Formula	Symmetry	Case	Method	Remark	Result
bimolecular oxidative-addition reaction between IrH(CO)₃(g) and HI(g) producing IrH₂I(CO)₃(g)	-	-	transition-state theory with Eckart tunneling on r2SCAN-D4//ωB97X-D3(BJ)	the same calculation in ωB97M-V missed its lab check on rates; overstated, as the saddle lies below the reactants; may be far slower at low pressure	log10 of the rate constant in cm³ molecule⁻¹ s⁻¹ (100 °C, high-pressure limit) -9.6; log10 of the rate constant in cm³ molecule⁻¹ s⁻¹ (200 °C, high-pressure limit) -9.7; log10 of the rate constant in cm³ molecule⁻¹ s⁻¹ (300 °C, high-pressure limit) -10.0; log10 of the rate constant in cm³ molecule⁻¹ s⁻¹ (400 °C, high-pressure limit) -10.4
the reaction CH3CH(CH3)OH* → CH3C(CH3)OH* + H* on Mo(110) precovered with 2.3 (EtCp) per nm²	-	1.75 nm² cell	optB88-vdW//rev-vdW-DF2	the same calculation in rev-vdW-DF2 missed its lab check on clean surfaces' barriers	activation barrier from the adsorbed reactant 1.33 eV; energy of the transition state relative to the gas-phase reactant 0.56 eV
reaction Al(CH3)(Cp)* → Al(Cp)* + CH3* on Al/Ru-terminated RuAl(110)	-	-	harmonic transition-state theory on rev-vdW-DF2	this method missed its lab check on barriers; an adsorbate's ring lies on the surface, and has nearly left its metal	log10 of the forward rate constant in s⁻¹ (200 °C) 6.5; log10 of the forward rate constant in s⁻¹ (300 °C) 7.4; log10 of the forward rate constant in s⁻¹ (400 °C) 8.1; log10 of the backward rate constant in s⁻¹ (300 °C, per site at unit coverages) 10.8
α-cristobalite SiO₂(101) at a single-silanol coverage of 4.9 groups/nm²	-	etch step (*O)3Si(SH) + HF(g) + H2O(g) → (*O)3SiF + H2O(g) + H2S(g) (HF replacing SH, with H2O as the proton's relay), 1.63 nm² cell	transition-state theory on RPBE//r2SCAN+rVV10	r2SCAN+rVV10 missed its lab check on barriers	log10 of the rate constant of crossing the barrier in s⁻¹ (from the adsorbed state, 25 °C) -11.6; log10 of the rate constant of crossing the barrier in s⁻¹ (from the adsorbed state, 250 °C) -1.6; log10 of the rate constant of crossing the barrier in s⁻¹ (from the adsorbed state, 600 °C) 3.7
Ca-doped wurtzite ZnS with Ca on 33.3% of cation sites	-	stress-free, one quasi-random Zn32Ca16S48 cell	r2SCAN+rVV10	not checked against measurements	lattice constant a 4.027 Å; lattice constant c 6.257 Å
a-SiO_x with x = 1.5 (simulation cell: Si₄₄O₆₆)	-	reaction Si-O + H2 → Si-H + H-O of one molecule with one Si-O bond, at the bond with the lowest transition state found	r2SCAN+rVV10	barely checked against measurements; the glass is a bond-switching model; probably about 0.2 eV too low, to judge by coupled cluster on molecules	activation barrier (from the molecule's lowest state beside the bond) 1.95 eV
Si	-	(S(Si)–Pt(Si)) defect complex, net spin 1 μB at charge +1 and 2 μB at charge 0	DFT-HSE06	the spin is unsure; the carrier changes its orbital on the way; such barriers missed their lab check, and real ones can be far lower	Marcus capture barrier (electron capture at charge +1) 0.22 eV; Marcus capture barrier (hole capture at charge 0) 0.67 eV
aqueous cleavage of the Si-O bond of Si(C(CH3)3)(CH3)2-OSiH3 (a cluster model of a silylated oxide or low-k film) by OH⁻	-	3 further explicit waters, etchant at 1 mol/L, associative path	ωB97M-V/C-PCM//B3LYP-D4	this method missed its lab check	Gibbs energy barrier at 25 °C (largest rise from the reactants or any minimum reached first) 87.6 kJ/mol; log10 of the Eyring rate per bond in s⁻¹ (25 °C, 1 mol/L of etchant) -2.5
θ-Al2O3	C2/m	F on O's site next to interstitial H, charge +1, spin 1/2, on the O site with 3 Al at a mean 1.83 Å, about C1 symmetry, nucleus: Al with 3 O at 1.73 to 1.77 Å, 1 F at 1.86 Å and 1 H at 1.98 Å, 1.98 Å from the atom with the most spin	PBEsol on HSE06 geometries	this charge is never the stable one; the isotropic part lacks core polarization	isotropic ²⁷Al hyperfine coupling a 72.7 MHz; axial ²⁷Al hyperfine coupling b (A∥ = a + 2b) 10.8 MHz
short-circuited metal-insulator-metal stack (metal: Mo(110), insulator: wurtzite Al₀.₆₇Sc₀.₃₃N(0001))	-	8 cation planes thick, ordered alloy with zigzag chains of the rarer cation, bcc Mo strained to fit the film, abrupt single-domain model, with Ru in place of the metal of the electrode's first plane at its top interface, polarized toward the top interface	LDA on r2SCAN+rVV10 geometries	not checked against measurements; an electrode reconstructed	out-of-plane electric field in the film (negative if it opposes the polarization) 1.4 MV/cm
SiH3SiHSiH3 adsorbed on Si-terminated TaSi2(10-12) precovered with 7.9 Br per nm²	-	1.53 nm² cell	rev-vdW-DF2	this method missed its lab check on clean surfaces; the surface itself rearranges; an adsorbed state may be short-lived; the layer has a lower arrangement that the search missed; may include a further rebuilding of the surface	formation energy (against SiH4(g) and H2(g)) 0.54 eV
model 2 of the a-HfO₂/a-SiO₂ interface with a nearby oxygen vacancy	-	0.3 Å into the amorphous HfO2 from interface 1, total charge 0, reaction: the O vacancy + H2 → 2 H on its cations	r2SCAN+rVV10	one path at one site in one model; the H2 is bound to the site; may include a change elsewhere in the stack; the start was held apart, and is no minimum; not checked against measurements	reaction energy (final less initial state) -1.30 eV
a free-standing (110) film of 8 cation layers cut from rutile (P42/mnm) GeO2	-	bare	one-shot HSE06 on r2SCAN+rVV10 orbitals and geometries	not checked against measurements; the k-mesh can miss a band edge	ionisation energy (mean of both faces) 9.08 eV; electron affinity (mean of both faces) 5.73 eV; calculated band gap (counting any surface states) 3.35 eV
single Co adatom on the Al_0.75Ga_0.25 top layer of Al(111)	-	-	transition-state theory on r2SCAN+rVV10	not checked against measurements; the adatom is metastable, as it's lower once it enters or rearranges the surface; functionals disagree on its spin; the added element's arrangement is assumed; the prefactor is assumed, and may be tenfold off	rate per path of exchange with a surface atom (25 °C) 2e+10 s⁻¹; rate per path of exchange with a surface atom (100 °C) 5.8e+10 s⁻¹
Si₀.₅Ge₀.₅(100)-2×1 with one H saturating the dangling bond of each dimer atom	-	etch step (*Si)Ge(OH)3 + H2O(g) + H2O(g) → *SiH + Ge(OH)4(g) + H2O(g) (H2O breaking the last Ge-Si back bond, with a second H2O as the proton's relay; once the site has reacted with 2 H2O), at the Ge that starts bonded to O at 1.78, O at 1.79, O at 1.80 and Si at 2.40 Å, whose 2.40 Å bond breaks, 1.22 nm² cell	r2SCAN+rVV10	its k-points omit Γ, so the gap may be too wide; one random arrangement of the alloy	highest occupied level of the slab (before the step, relative to vacuum) -5.02 eV; lowest unoccupied level of the slab (before the step, relative to vacuum) -3.20 eV
CHCC* → CCC* + H* over the clean Al-terminated D023-ZrAl₃(110) surface	-	-	harmonic transition-state theory on rev-vdW-DF2	this method missed its lab check on barriers	log10 of the forward rate constant in s⁻¹ (200 °C) 2.8; log10 of the forward rate constant in s⁻¹ (300 °C) 4.6; log10 of the forward rate constant in s⁻¹ (400 °C) 5.9; log10 of the backward rate constant in s⁻¹ (300 °C, per site at unit coverages) 1.9